Simulation summary

Within rev-vdW-DF2, the reaction Ru(C6H6)(chd)* → Ru(chd)* + C6H6* on Ru(10-15) precovered with 11.8 H per nm² (1.69 nm² cell, chd: 1,3-cyclohexadiene) is found to have a r(Ru···C) of the scissile bond in the transition structure of 2.41 angstrom, a transition-state imaginary-mode wavenumber with immobile slab atoms, sign dropped of 310 cm^-1, a q_Bader(ads) at the TS of -0.11 e and a ΔE_ZPE‡ for the forward reaction of -0.04 eV.